DFT results

When a Zn atom (bonded to 4 O; 3.29 Å from the defect) at an O vacancy holding one H (charge +1; as H on metal; the missing O was bonded to 1 In and 3 Zn; nearest metals Zn at 2.1 Å, Zn at 2.2 Å, Zn at 2.4 Å, In at 2.4 Å and Zn at 3.1 Å) in amorphous InZnO_x (In/Zn = 1/5) is calculated with LAK on r2SCAN geometries (remark: such values missed their lab check; a learned potential made the glass), the ⁶⁷Zn quadrupolar coupling constant C_Q is 12.7 MHz.
We ran HSE06 on r2SCAN geometries on a Zn atom (bonded to 3 O; to 4 O without the defect; 2.26 Å from the defect) at interstitial H (charge -1; as a hydroxyl; nearest metals Zn at 2.3 Å, Zn at 2.4 Å, Zn at 2.6 Å, Ga at 2.6 Å and Zn at 2.6 Å) in amorphous Ga-Zn oxide (Ga:Zn = 1:5) (remark: such values missed their lab check; a learned potential made the glass; metals trap two of the electrons, and in HSE06 such forms are almost never as stable as charge +1; includes a lasting rearrangement of the glass) and found that its ⁶⁷Zn quadrupolar coupling constant C_Q is 18.3 MHz.